Calculated properties

| Compound | Theory | Remark | Static dielectric constant ε_0 |
|---|---|---|---|
| non-crystalline boron silicon aluminum oxynitride (B₀.₃₈Si₀.₃₄Al₀.₂₈O₀.₇₆₇N₀.₆₀₂) | r2SCAN | a learned potential made the glass | 6.36 |
| amorphous In58Sn42 oxide | r2SCAN | a learned potential made the glass | 15.5 |